Compound; Space group; Case; Functional; Remark; Result
trigonal In3PAsSb; P3m1; shear strain of +4.5% between the [1-100] and [0001] directions; PBEsol; -; "E(ε) − E(0) 3.935 meV atom⁻¹; τ_shear 0.953 GPa"
rhombohedral SbB5N6; R32; -; LAK; doubtful; density of states within about 0.4 eV of the Fermi energy 0.341 states/eV per atom
Fe3V2CrO8; R-3m; -; PBE+U; -; "a-axis lattice constant 6.041 Å; unit-cell edge length c 15.04 Å"
GaTe; -; sheet; PW91; -; electron affinity χ 3.92 eV